DFT results

Calculations on a neutral Ga-on-Al antisite defect in chalcopyrite Ga0.5Al0.5As (space group I-42d, tetragonal) (40-atom supercell, referenced to the pure elements) with PET-OMat-S+D3(BJ) (machine-learned potential) yield a defect formation energy of 0.24 eV.

With MACE-MPA-0 (machine-learned potential), we obtain for a neutral missing Rb atom in rhombohedral RbTbS2 (space group R-3m, rhombohedral) (28-atom supercell, referenced to the pure elements) a defect formation energy of 2.38 eV.

With HSE06 hybrid DFT, we obtain for a neutral Ag-on-Sn antisite defect in tetragonal Ag2CuSnSe4 (space group I-42m, tetragonal) (32-atom supercell, referenced to the pure elements) (remark: doubtful: it includes the strain energy of another functional's geometry) a defect formation energy of 2.92 eV.

With HSE06+D3(BJ), we obtain for a neutral S-on-Pt antisite defect (site 3 of 5) in trigonal ordered PtSSe0.6Te0.4 (space group P3m1, trigonal) (45-atom supercell, referenced to the pure elements) (remark: doubtful: it includes the strain energy of another functional's geometry) a defect formation energy of 2.67 eV.

Calculations on a neutral Co-on-Pd antisite defect (next to 5 Co, 3 Ni and 5 Pd) in monoclinic Co3Pd2Ni5 (space group Cm, monoclinic) (30-atom supercell, referenced to the pure elements) with r2SCAN meta-GGA yield a defect formation energy of 0.06 eV.

With HSE06 hybrid DFT, we obtain for a neutral Mo-on-Ru antisite defect in tetragonal Nb2MoRu (space group P4/mmm, tetragonal) (32-atom supercell, referenced to the pure elements) (remark: doubtful: it includes the strain energy of another functional's geometry) a defect formation energy of 0.56 eV.

With r2SCAN+SOC, we obtain for a neutral C-on-N antisite defect (site 2 of 6) in rhombohedral Hf6ZrCN6 (space group R3m, rhombohedral) (56-atom supercell, referenced to the pure elements) (remark: doubtful: it includes the strain energy of another functional's geometry) a defect formation energy of 0.96 eV.

Calculations on neutral B at an interstitial site in tetragonal Y3VPd12 (space group P4/mmm, tetragonal) (32-atom supercell, referenced to the pure elements) with GGA-PBEsol yield a defect formation energy of -1.26 eV.

With GGA-PBEsol, we obtain for a neutral S-on-C antisite defect in hexagonal MgSc4C2S (space group P-6m2, hexagonal) (32-atom supercell, referenced to the pure elements) a defect formation energy of -2.48 eV.

Calculations on a neutral missing Ba atom (next to 6 As and 6 Au) in trigonal Ba3Au2Zn2As4 (space group P-3m1, trigonal) (33-atom supercell, referenced to the pure elements) with AM05 (remark: doubtful: it includes the strain energy of another functional's geometry) yield a defect formation energy of 4.45 eV.

Calculations on a neutral Ge-on-Se antisite defect in tetragonal Tl2CdGeSe4 (space group I-42m, tetragonal) (32-atom supercell, referenced to the pure elements) with DFT-LDA (remark: doubtful: it includes the strain energy of another functional's geometry) yield a defect formation energy of 2.44 eV.

Calculations on neutral H at an interstitial site in tetragonal ordered Ga0.25Al0.75N (space group I-42m, tetragonal) (40-atom supercell, referenced to the pure elements) with MACE-MPA-0+D3(BJ) (machine-learned potential) yield a defect formation energy of 1.46 eV.